First-principles data

- amorphous SiO2 with 4.1 OH per nm², etch step (*O)Si(OH)3 + HF(g) → *OH + SiF(OH)3(g) (HF breaking the last Si-O back bond; once the site has reacted with 2 H2O), at the Si that starts bonded to O at 1.61, O at 1.61, O at 1.63 and O at 1.65 Å, whose 1.63 Å bond breaks, 1.45 nm² cell: transition-state theory on HSE06-D3(BJ)//r2SCAN+rVV10 with a ωB97M-V cluster correction (remark: r2SCAN+rVV10 missed its lab check on barriers; one patch of a glass that a learned potential made; one site of one small amorphous model; the surface is metastable, as it has a lower form) log10 of the rate of crossing the barrier in s⁻¹ (from the gas at 1 Torr, per free site, 250 °C) -6.9, log10 of the rate of crossing the barrier in s⁻¹ (from the gas at 1 Torr, per free site, 600 °C) -3.3, log10 of the rate constant of crossing the barrier in s⁻¹ (from the adsorbed state, 25 °C) -13.6, log10 of the rate constant of crossing the barrier in s⁻¹ (from the adsorbed state, 250 °C) -2.8, log10 of the rate constant of crossing the barrier in s⁻¹ (from the adsorbed state, 600 °C) 3.0
- Si(100)-(2×1):Cl with one Cl on each dimer atom, etch step (*Si)2(*SiCl)Si• + C2F6(g) → (*Si)2(*SiCl)SiF + CF3(CF2)(g) (the dangling bond taking F from C2F6), lateral cell area of 1.18 nm²: transition-state theory on r2SCAN+rVV10 (remark: this method missed its lab check on barriers; semilocal DFT tends to lower or remove radicals' barriers) log10 of the rate of crossing the barrier in s⁻¹ (from the gas at 1 Torr, per free site, 25 °C) -10.7, log10 of the rate of crossing the barrier in s⁻¹ (from the gas at 1 Torr, per free site, 250 °C) -5.1, log10 of the rate of crossing the barrier in s⁻¹ (from the gas at 1 Torr, per free site, 600 °C) -1.8, log10 of the rate constant of crossing the barrier in s⁻¹ (from the adsorbed state, 25 °C) -3.1, log10 of the rate constant of crossing the barrier in s⁻¹ (from the adsorbed state, 250 °C) 3.8, log10 of the rate constant of crossing the barrier in s⁻¹ (from the adsorbed state, 600 °C) 7.6
- H-terminated Si(001)-(2×1) except at the reaction site, reaction SiCl4(g) → SiCl3* + Cl* (dissociative adsorption) at the two atoms of one dimer (bare Ge and bare Ge), 2.36 nm² slab cell: transition-state theory on HSE06-D3(BJ)//r2SCAN+rVV10 (remark: r2SCAN+rVV10 missed its lab check on barriers) log10 of the rate of crossing the barrier in s⁻¹ (from the gas at 1 Torr, per free site, 400 °C) 1.4, log10 of the rate of crossing the barrier in s⁻¹ (from the gas at 1 Torr, per free site, 600 °C) 1.5, log10 of the rate of crossing the barrier in s⁻¹ (from the gas at 1 Torr, per free site, 800 °C) 1.6, log10 of the rate of crossing the barrier in s⁻¹ (from the gas at 1 Torr, per free site, 1000 °C) 1.7, log10 of the rate constant of crossing the barrier in s⁻¹ (from the adsorbed state, 400 °C) 8.1, log10 of the rate constant of crossing the barrier in s⁻¹ (from the adsorbed state, 600 °C) 9.0
- Si(001)-(2×1):H with a single C atom directly beneath the reaction site, reaction SiH4(g) + H* → SiH3* + H2(g) (exchange with a surface group; the molecule's Si atom gives one of its own H atoms to the leaving group, and takes the surface's) at a surface Si atom, 2.36 nm² slab cell: transition-state theory on ωB97M-V//r2SCAN+rVV10 with a CCSD(T) cluster correction (remark: not checked against measurements) log10 of the rate of crossing the barrier in s⁻¹ (from the gas at 1 Torr, per free site, 400 °C) -12.4, log10 of the rate of crossing the barrier in s⁻¹ (from the gas at 1 Torr, per free site, 600 °C) -8.3, log10 of the rate of crossing the barrier in s⁻¹ (from the gas at 1 Torr, per free site, 800 °C) -5.7, log10 of the rate of crossing the barrier in s⁻¹ (from the gas at 1 Torr, per free site, 1000 °C) -3.9, log10 of the rate constant of crossing the barrier in s⁻¹ (from the adsorbed state, 400 °C) -5.3, log10 of the rate constant of crossing the barrier in s⁻¹ (from the adsorbed state, 600 °C) -1.0
- Cl-terminated Ge(100)-(2×1) (one Cl per dimer atom), etch step (*Ge)2(*GeCl)GeCl + H2O(g) → (*Ge)2GeCl(OH) + *GeHCl (H2O breaking the Ge-Ge dimer bond), periodic slab with a lateral area of 1.28 nm²: transition-state theory on RPBE//r2SCAN+rVV10 (remark: r2SCAN+rVV10 missed its lab check on barriers) log10 of the rate of crossing the barrier in s⁻¹ (from the gas at 1 Torr, per free site, 25 °C) -27.0, log10 of the rate of crossing the barrier in s⁻¹ (from the gas at 1 Torr, per free site, 250 °C) -14.7, log10 of the rate of crossing the barrier in s⁻¹ (from the gas at 1 Torr, per free site, 600 °C) -7.9
- β-phase Si₃N₄(0001) with mixed surface termination, 6.0 NH₂ plus 6.0 NH per nm², etch step (*N)2SiF2 + FNO(g) → (*N)SiF3 + *N(NO) (FNO breaking the Si-N back bond; once the site has reacted with 1 HF; the site also has a dative bond to *NH2), lateral cell area of 1.50 nm²: transition-state theory on rev-vdW-DF2//r2SCAN+rVV10 (remark: r2SCAN+rVV10 missed its lab check on barriers; a lower path may exist) log10 of the rate of crossing the barrier in s⁻¹ (from the gas at 1 Torr, per free site, 25 °C) -4.3, log10 of the rate of crossing the barrier in s⁻¹ (from the gas at 1 Torr, per free site, 250 °C) -2.6, log10 of the rate of crossing the barrier in s⁻¹ (from the gas at 1 Torr, per free site, 600 °C) -1.4, log10 of the rate constant of crossing the barrier in s⁻¹ (from the adsorbed state, 25 °C) 0.3, log10 of the rate constant of crossing the barrier in s⁻¹ (from the adsorbed state, 250 °C) 4.6, log10 of the rate constant of crossing the barrier in s⁻¹ (from the adsorbed state, 600 °C) 6.9